First-principles data

formula, space group, system, functional, remark, result, expt.
YSc2InN4, Pmm2, -, PBEsol, -, theoretical band gap 0.68 eV, -
ordered AlP₀.₂As₀.₆Sb₀.₂, "R3m, no. 160", -, PET-MAD-S 1.6+D3(BJ) (machine-learned potential), -, volume 23.3 Å³/atom, -
MoTaW₂, "Ama2, no. 40", -, PET-OMat-S (machine-learned potential), -, energy of formation 0.08 eV/atom, -
O₂Ti (112̄0), "P6₂22, no. 180", 6.7 Å slab, r2SCAN, -, electron affinity 4.00 eV, O2Ti (phase not stated): electron affinity 3.9 eV
Al₂In₂Sr (100), "Imm2, no. 44", 7.1 Å slab, PBE, -, mean distance to the nearest neighbour 2.916 Å; distance between the film's outermost nuclei 5.418 Å; shortest distance between two atoms 2.708 Å, -
BiSb3Te2Se4, -, sheet, PBEsol, -, energy of mixing from BiSb3Te6 and BiSb3Se6 as such sheets 15.43 meV/atom, -
hcp Zn, -, -, PBE, -, density of states within about 0.4 eV of the Fermi level 0.207 states/eV per atom, -
O₅TiW (100), "Pmn2₁, no. 31", 7.6 Å slab, r2SCAN, -, electron affinity 4.76 eV, -
CdHgSeTe, P3m1, "(11-20) surface, 4.6 Å film", SevenNet-l3i5 (machine-learned potential), -, surface energy 0.08 J/m2, -
Al₅W, "P6₃22, no. 182", -, r2SCAN, -, density of states within about 0.4 eV of the Fermi level 0.177 states/eV per atom, -
ordered GaTe₀.₅Se₀.₅, "P6̄m2, no. 187", -, LDA, -, theoretical gap between filled and empty levels 0.092 eV, -
SbScSeTe₂, -, "neutral Se antisite on the Sb site in a sheet, 35-site supercell", PBEsol, -, height between the outermost atoms 7.041 Å; mean outward shift of the defect site's first shell of neighbours 0.227 Å; largest shift of a host atom 0.430 Å, -
AsO₅Ta, "C2/c, no. 15", -, TPSS, doubtful: it includes the strain energy of another functional's geometry, energy of formation -1.99 eV/atom, -
anatase-type O₂Zr (110), "I4₁/amd, no. 141", 7.1 Å slab, PBEsol, -, electron affinity 2.64 eV, O2Zr (phase not stated): electron affinity 2.5 eV
N₂TaW, "Pmm2, no. 25", "substitutional Bi on the Ta site (site 2 of 2), substituted fraction x = 1/6", AM05, doubtful: it includes the strain energy of another functional's geometry, substitution energy 6.16 eV, -
Cu2Al3, P-3m1, "neutral O interstitial, 30-atom cell", AM05, -, density of states within about 0.4 eV of the Fermi level 0.252 states/eV per atom, -
Ti4AgCu, P4/mmm, "(110) surface, 4.1 Å film", CHGNet 0.3.0 (machine-learned potential), -, surface energy 1.31 J/m2, -
ordered Ga₁.₅Al₀.₅O₃, "R3, no. 146", "neutral Ga vacancy (site 3 of 3), 40-site supercell", PBEsol+D3, -, net spin moment of the cell 3 μB; largest spin moment on one atom 0.529 μB, -
CoMo₂S₄ (110), "C2/m, no. 12", 9.2 Å slab, PBE, -, surface energy 0.84 J/m2, -
LaLi₅Si₄, "P4/m, no. 83", -, r2SCAN+D3(BJ), doubtful, density of states within about 0.4 eV of the Fermi level 0.344 states/eV per atom, -
As₂BiMg₆Sb, "C2, no. 5", "neutral Sb antisite on the As site (site 1 of 2), 30-atom host supercell, chemical potentials taken from the elemental phases", LDA, doubtful: it includes the strain energy of another functional's geometry, defect formation energy 0.47 eV, -
ordered Hf₀.₅Ti₀.₅Si (010), "Pmn2₁, no. 31", 6.6 Å slab, PBEsol, -, theoretical band gap 0.00 eV, -
LiMg6GaO8, P4/mmm, "neutral O vacancy (next to 6 Mg), 32-atom cell", HSE06@PBE, -, theoretical gap between filled and empty levels 1.642 eV, -
HfN₃TaZr, "P3m1, no. 156", -, PBEsol, -, density of states within about 0.4 eV of the Fermi level 0.342 states/eV per atom, -